DFT results

1. NbMn2Te6 (C2/m, #12): r2SCAN+rVV10 (remark: doubtful: it relaxed to a cell whose proportions differ from the given one's by over 8%) formation energy from the elements -0.42 eV atom⁻¹
2. HfAu4Cd (C2/m, #12): r²SCAN formation energy from the elements -0.41 eV atom⁻¹
3. BaIrGa6 (P4/mmm, #123): DFT-LDA (remark: doubtful: it includes the strain energy of another functional's geometry) formation energy from the elements -0.45 eV atom⁻¹
4. Y4CoIrPd (P2/m, #10): vdW-DF-cx (remark: doubtful: it includes the strain energy of another functional's geometry) formation energy from the elements -0.56 eV atom⁻¹
5. ordered InTe0.25Se0.25S0.5 (P1, #1): MACE-MPA-0+D3(BJ) (machine-learned potential) formation energy from the elements -0.48 eV atom⁻¹
6. Ti4Ru8SnGe3 (Pm-3m): GGA-PBEsol formation energy from the elements -0.68 eV atom⁻¹
7. EuHg (Pm-3m), started as Pnma: mBEEF (remark: doubtful: it includes the strain energy of another functional's geometry) formation energy from the elements -0.64 eV atom⁻¹
8. RuCoCuAl (P4mm, #99): HSE (remark: doubtful: it includes the strain energy of another functional's geometry) formation energy from the elements -0.13 eV atom⁻¹
9. ordered Mg0.25Cd0.25Zn0.5S (I-4m2, #119): GGA-PBEsol formation energy from the elements -0.77 eV atom⁻¹
10. Ru5Ni2Ge4 (P3m1, #156): r²SCAN formation energy from the elements -0.07 eV atom⁻¹
11. Li2SiSe2S (Cmc21, #36): HSE formation energy from the elements -1.04 eV atom⁻¹
12. CuNiS2 (P63/mmc, #194): GGA-PBEsol formation energy from the elements -0.23 eV atom⁻¹
13. Sc3CoAg2 (Cmmm, #65): r2SCAN+rVV10 formation energy from the elements -0.25 eV atom⁻¹
14. LaYAl2O6 (P4/mmm, #123): mBEEF formation energy from the elements -3.56 eV atom⁻¹
15. ordered AuTe0.25Se0.25S1.5 (P1, #1): LAK (remark: doubtful: it includes the strain energy of another functional's geometry) formation energy from the elements -0.04 eV atom⁻¹
16. MgHg2STe2 (Cm, #8): PET-OMAD-S (machine-learned potential) formation energy from the elements -0.41 eV atom⁻¹
17. LuVPO (Pmma): BEEF-vdW (remark: doubtful: it includes the strain energy of another functional's geometry) formation energy from the elements -1.62 eV atom⁻¹
18. ordered ZnSiAs0.5PSb0.5 (P1, #1): r²SCAN formation energy from the elements -0.24 eV atom⁻¹
19. ZnPbTe2 (P4/mmm, #123): GGA-PBEsol formation energy from the elements -0.14 eV atom⁻¹
20. Au2CuIn (P4/mmm, #123): r²SCAN formation energy from the elements -0.10 eV atom⁻¹
21. MgCrRh2 (P4/mmm, #123): HSE formation energy from the elements -0.38 eV atom⁻¹
22. C2H6Cd (P21/c, #14): r2SCAN+rVV10 formation energy from the elements -0.04 eV atom⁻¹
23. VHfTaTe6 (R3, #146): rev-vdW-DF2 formation energy from the elements -0.46 eV atom⁻¹
24. barium hexafluororhodate(IV) (R-3m, #166): SOGGA (remark: doubtful: it includes the strain energy of another functional's geometry) formation energy from the elements -2.46 eV atom⁻¹